Simulation summary

ordered CaIn₁.₅Ga₀.₅Te₄ (space group Pm, #6)
functional: r2SCAN meta-GGA
heat of formation: -0.83 eV per atom

NaIrF₆ (space group R3̄, #148)
functional: DFT (PBEsol)
remark: doubtful: it relaxed to a cell whose proportions differ from the given one's by over 8%
heat of formation: -1.88 eV per atom

Zn₆S₂Se₃Te (space group P3m1, #156)
functional: PET-OMat-S (machine-learned potential)
heat of formation: -0.67 eV per atom

Hf₃ScPd₂Au₆ (space group I4mm, #107)
functional: PET-OMat-S (machine-learned potential)
heat of formation: -0.74 eV per atom

Ta₂Ni (space group P4/nmm, #129)
functional: vdW-DF-cx
remark: doubtful: it includes the strain energy of another functional's geometry
heat of formation: -0.15 eV per atom

Zn2SeTe (space group Pmn21)
functional: PET-OMAD-S (machine-learned potential)
heat of formation: -0.52 eV per atom

LuCoZn (space group Imma, #74)
functional: PET-OMat-S (machine-learned potential)
heat of formation: -0.28 eV per atom

Mg₂AuAg (space group Fm3̄m, #225), started as Fm-3m
functional: LAK
heat of formation: -0.34 eV per atom